* orthorhombic RuSi3O8 [Immm]: PBEsol (remark: not the ground state) mean distance from Ru to its 6 nearest neighbours 1.938 Å